formula	case	theory	remark	result
bare Cu(111)	reaction PhCOOH → C7H5O2* + H* (by O-H scission; PhCOOH = benzoic acid), 0.88 nm² cell	r2SCAN+rVV10	not checked against measurements	reaction energy (from the separated reactants to the adsorbed products, with the surface annealed) -1.26 eV
Ru(0001) surface reaction step RuCl2(CO)3(s) + AlH2(s) → RuCl(CO)3(s) + AlH2Cl(s), with (s) denoting an adsorbed surface species	-	rev-vdW-DF2	this method puts whole depositions too far uphill	reaction energy (each species adsorbed separately) -1.19 eV
AlN(10-10) with NH$_{2}$ on every surface Al and H on every surface N, one per atom	reaction N-H* + N-AlEt2* → (N)2AlEt* + C2H6 (later ligand exchange; following N-H* + AlEt3 → N-AlEt2* + C2H6; the grafted Al is bonded to one N and one NH2 of the surface), 0.93 nm² surface cell	HSE06-D3(BJ)//r2SCAN+rVV10	not checked against measurements	reaction energy (to the separated products) 0.81 eV; reaction energy (to the separated products, at the best site found) 0.21 eV; reaction energy (to the adsorbed products, before desorption) 0.56 eV; desorption energy of the gaseous product 0.25 eV
dissociation of adsorbed CH$_{3}$OH into adsorbed CH$_{3}$O and H on the Al/Co-terminated CoAl(110) surface	-	RPBE//rev-vdW-DF2	not checked against measurements	reaction energy (each species adsorbed separately) -0.87 eV
a-SiO$_{2}$ with an OH site density of 4.1 sites/nm²	reaction O-H* + MoCp2H2 → O-MoH(C5H5)2* + H2 (MoCp2H2 = bis(cyclopentadienyl)dihydridomolybdenum) at a full inhibitor layer of (dimethylamino)trimethylsilane (bound by SiMe3(NMe2) + H* → SiC3H9* + C2H7N; 2.8 per nm²), less one molecule per cell,, 1.45 nm² supercell	ωB97M-V//r2SCAN+rVV10	not checked against measurements; one patch of a glass that a learned potential made; the slab has a lower form	reaction energy (from the separated reactants to the adsorbed products) -0.01 eV; reaction energy (from the separated reactants to the separated products) -0.06 eV
the reaction CHC(O)CC(C)O* → CC(O)CC(C)O* + H* on Mo(321)	-	rev-vdW-DF2	not checked against measurements	reaction energy (each species adsorbed separately) 0.08 eV
elementary step SiBrI$_{3}$* + * → SiBrI$_{2}$* + I* on NbSi$_{2}$(10-12) with Si termination	-	r2SCAN+rVV10//rev-vdW-DF2	not checked against measurements	reaction energy (each species adsorbed separately) -1.72 eV
reaction Rh(Cp)* + O* → Rh(cyclo[CCHCHCHCH])* + OH* on Rh(111)	-	r2SCAN+rVV10//rev-vdW-DF2	this method puts whole depositions too far uphill; the slab's lower magnetic state isn't used	reaction energy (each species adsorbed separately) 0.05 eV
a-Si$_{3}$N$_{4}$ with 4.3 NH$_{2}$/nm² and 4.3 NH/nm²	reaction NH2* + HCOOH → O2CH* + NH3, 1.16 nm² supercell	ωB97M-V//r2SCAN+rVV10	not checked against measurements; its edge-sharing tetrahedra may be unusually reactive; one patch of a glass that a learned potential made; the slab has a lower form	reaction energy (from the separated reactants to the adsorbed products) -0.74 eV; reaction energy (from the separated reactants to the separated products) -0.44 eV; reaction energy (from the separated reactants to the separated products, with the surface annealed) -0.60 eV; desorption energy of the gaseous product 0.30 eV
amorphous HfO2 with 6.7 OH per nm², carrying the product of O-H* + RuCp2 → O-Ru(C5H5)* + CpH	reaction Ru(C5H5)* + H2 → RuH* + CpH, 1.19 nm² cell	rev-vdW-DF2//r2SCAN+rVV10	not checked against measurements; a structure isn't fully relaxed; one patch of a glass that a learned potential made; the reference surface relaxed to a lower form	reaction energy (from the separated reactants to the separated products) 3.41 eV
amorphous MoO$_{3}$ with an OH density of 4.1 nm⁻², as a model of native Mo oxide	reaction O-H* + Hf(NEtMe)4 → O-Hf(NEtMe)3* + HNEtMe (Hf(NEtMe)4 = tetrakis(ethylmethylamido)hafnium), 1.46 nm² supercell	HSE06-D3(BJ)//r2SCAN+rVV10	not checked against measurements; one patch of a glass that a learned potential made	reaction energy (from the separated reactants to the adsorbed products) -2.48 eV; reaction energy (from the separated reactants to the separated products) -1.73 eV; desorption energy of the gaseous product 0.75 eV
a-Ta$_{2}$O$_{5}$ with an OH site density of 4.7 sites/nm²	reaction O-[C4H12NSi]* + Hf(NMe2)4 → O-Hf(NMe2)3* + [C4H12NSi]NMe2 (Hf(NMe2)4 = tetrakis(dimethylamido)hafnium) at a full inhibitor layer of bis(dimethylamino)dimethylsilane (bound by SiMe2(NMe2)2 + H* → SiC4H12N* + C2H7N; 3.1 per nm²), less one molecule per cell,, 1.27 nm² supercell	r2SCAN+rVV10	not checked against measurements; one patch of a glass that a learned potential made; other bonds change too; the slab has a lower form	reaction energy (from the separated reactants to the adsorbed products) 0.06 eV; reaction energy (from the separated reactants to the separated products) -0.45 eV